Within r2SCAN+rVV10, C$_{18}$H$_{20}$Br$_{2}$N$_{4}$O$_{6}$ (P-1, no. 2) is found to have an effective mass of electrons of 6.60 m_e.
Np-237 Mossbauer data on Na$_{2}$Cu$_{2}$NpTe$_{4}$ (P-1, no. 2) was studied in r2SCAN+rVV10, where its neptunium isomer shift referenced to NpAl$_{2}$ equals 8 mm/s.